When a Ga atom (with a share of the trapped electrons; neighbours O at 1.83, 1.87 and 1.89 Å; nearest metal Ga at 2.32 Å; 4.73 Å from the defect) at an O vacancy holding one H (charge -1; as H on metal; the missing O was bonded to 3 Ga; nearest metals Ga at 1.8 Å, Ga at 1.8 Å, Ga at 2.5 Å, Ga at 3.4 Å and Ga at 3.7 Å) in amorphous ternary oxide containing gallium and zinc in a mole ratio of 5 to 1 is calculated with LAK on r2SCAN geometries (remark: such values missed their lab check; a learned potential made the glass; metals trap two of the electrons), the C_Q (e²qQ/h) of ⁷¹Ga is -25.4 MHz and the asymmetry parameter η of the electric field gradient tensor is 0.10.

We ran DD-PBE0 on HSE06 geometries on the complex formed by a C-for-O substitution and a Sr-for-Hf substitution in ordered Hf0.5Zr0.5O2 (Pc) (polar orthorhombic phase, Hf and Zr in alternate (001) planes, charge +1, spin 1/2, on the O site with 2 Hf and 2 Zr at a mean 2.19 Å, about C1 symmetry, nucleus: Zr with 6 O at 2.03 to 2.31 Å and 1 C at 2.28 Å, 2.28 Å from the atom with the most spin) (remark: this charge is never the stable one; the isotropic part lacks core polarization) and found that its Zr-91 spin-dipolar hyperfine constant A_dip (A∥ = A_iso + 2A_dip) is -12.2 MHz.

We ran optB86b-vdW on r2SCAN geometries on a Sb-for-Ru substitution in TiRu (Pm-3m) (remark: not checked against measurements) and found that its dissolution energy of Sb with elemental bulk Sb and Ru as reference states is 2.18 eV.

When Ir on Pb's site in rock-salt PbSe (Fm-3m) (with the pure elements as reservoirs) is calculated with rev-vdW-DF2 with HSE06 band edges (remark: not checked against measurements), the energy of defect formation with the Fermi level at the gap centre is 2.46 eV and the most stable charge state with the Fermi level at midgap is 1 e.